Simulation summary

Q: What does hybrid DFT (HSE06) give for a F dopant on an O site paired with an Y dopant on a Ge site in quartz-type GeO₂ (charge +1, spin 1/2, about C1 symmetry, nucleus: Ge with 4 O at 1.73 to 1.80 Å, 1.8 Å from the atom with the most spin)?
A: The CQ(⁷³Ge) is -19.6 MHz, the η_EFG is 0.73, the Voronoi spin population of the atom is -0.008 electrons, the s contribution to the site's PAW-sphere spin magnetisation is -0.007 electrons, the local p-channel spin population (PAW-sphere projection) is -0.014 electrons and the Nd↑ − Nd↓ in the atom's PAW sphere is 0.006 electrons.